quadruple perovskite LaCu3Ru4O12 / DFT-r2SCAN / max. NQR freq. (O): 1.49 MHz
monoclinic Y3SnTe2 (C2/c) / r²SCAN+rVV10 / L*: 67 / a* coordinate in CIELAB color space: -2 / b* value: 1 / C*: 2
orthorhombic CdPuO4 (Cmmm) / r²SCAN+U / E_hull: 65 meV per atom / crystallographic density Dx: 8.33 g/cc
B2 ScMg / DFT-r2SCAN / bare conduction-electron plasma energy Ep: 4.09 eV / lowest bulk plasmon energy: 11.79 eV / plasmonic figure of merit −ε′/ε″ at 633 nm: 0.18 / solar energy absorption of an opaque layer: 42 % / visible transmittance T_vis at a film thickness of 10 nm: 27 % / mean imaginary part of the interband dielectric function from 800 to 2500 nm: 21